First-principles data

| Compound | Space group | System | Theory | Remark | γ_surf [J/m²] | measured |
|---|---|---|---|---|---|---|
| HfNb₄Mo intermetallic | P-3m1, No. 164 | (0001) surface | r2SCAN meta-GGA | - | 2.36 | - |
| Cs₂Ni₂W₃O₁₂ (cesium nickel tungsten oxide) | P2₁3, No. 198 | (110) surface | r2SCAN+U | perhaps lowered by a distortion | 0.47 | - |
| Sc₂SnS₄ (scandium tin sulfide) | Pnma, No. 62 | (102) surface | r2SCAN meta-GGA | - | 0.55 | - |
| chalcopyrite CdSiAs2 | I-42d | (103) surface | r2SCAN+rVV10 | - | 0.89 | - |
| LaAcAl₂O₆ (lanthanum actinium aluminum oxide) | P4/mmm, No. 123 | (201) surface | r2SCAN meta-GGA | - | 1.64 | - |
| MgHfZrN₃ (magnesium hafnium zirconium nitride) | C2/m, No. 12 | (131) surface | r2SCAN meta-GGA | - | 1.40 | - |
| cinnabar-type HgSe(10-10) surface | - | - | r2SCAN+rVV10 | - | 0.32 | - |
| LuTiTaO6 | Pna21 | (211) surface | r2SCAN meta-GGA | - | 1.40 | - |
| YSbSe3 | Pnma | (100) surface | r2SCAN meta-GGA | - | 0.13 | - |
| Cd₂ZnO₃ (cadmium zinc oxide) | Imm2, No. 44 | (132) surface | r2SCAN meta-GGA | - | 0.95 | - |
| Sc₂TiPt₆Al₃ intermetallic | I4/mmm, No. 139 | (103) surface | r2SCAN meta-GGA | - | 1.49 | - |
| Al₃Te₅ (aluminum telluride) | P2₁/c, No. 14 | (101) surface | r2SCAN meta-GGA | - | 0.31 | - |
| V3CrCoB4 | Cm | (112) surface, no spin | r2SCAN meta-GGA | - | 3.24 | - |
| calcite-type GaBO₃(10-14) surface | - | - | r2SCAN+rVV10 | - | 1.10 | - |
| Ni₈Pt intermetallic | Immm, No. 71 | (101) surface | r2SCAN meta-GGA | - | 2.22 | - |
| r-BN | R3m | (01-18) surface | r2SCAN meta-GGA | may be polar | 3.03 | - |
| FeSi2 | Cmce | (101) surface, no spin | r2SCAN meta-GGA | - | 1.95 | - |
| K₂CdGeSe₄(101) surface | Pca2₁, No. 29 | - | r2SCAN+rVV10 | - | 0.39 | - |
| InGe₂As(010) surface | Pmn2₁, No. 31 | - | r2SCAN+rVV10 | - | 0.71 | - |
| LiSc2F7 | I-4m2 | (001) surface | r2SCAN meta-GGA | may be polar | 2.05 | - |
| Ag2ZnSiTe4 | I-4 | (100) surface | r2SCAN+rVV10 | perhaps lowered by a distortion | 0.48 | - |
| SrOs₃RhB₄ (strontium osmium rhodium boride) | I-4, No. 82 | (001) surface | r2SCAN meta-GGA | - | 1.95 | - |
| CaGe(BO₃)₂(01-12) surface | R-3, No. 148 | - | r2SCAN meta-GGA | - | 1.06 | - |
| Tl₃FeS₄ (thallium iron sulfide) | C2, No. 5 | (110) surface | r2SCAN meta-GGA | - | 0.12 | - |
| La₉Bi₇O₁₆Se₈(100) surface | Amm2, No. 38 | - | r2SCAN meta-GGA | - | 0.95 | - |
| TaCrGe (tantalum chromium germanide) | P-62m, No. 189 | (11-21) surface | r2SCAN meta-GGA | - | 1.87 | - |
| MgZrOsSn intermetallic | F-43m, No. 216 | (210) surface | r2SCAN meta-GGA | - | 1.47 | - |
| FeB-type MnB(110) surface | - | - | r2SCAN meta-GGA | - | 2.82 | - |
| 4H-Ge(20-23) surface | - | - | r2SCAN meta-GGA | - | 1.10 | Ge (Fd-3m): surface energy 1.06 J/m² ({111} implied) |
| MgCuSb (magnesium copper antimonide) | I-4c2, No. 120 | (110) surface | r2SCAN meta-GGA | - | 0.63 | - |
| perovskite NaSbO3 | Pnma | (120) surface | r2SCAN meta-GGA | - | 1.43 | - |
| spinel ZnFe₂O₄(110) surface | Fd-3m, No. 227 | - | r2SCAN+U | - | 1.55 | - |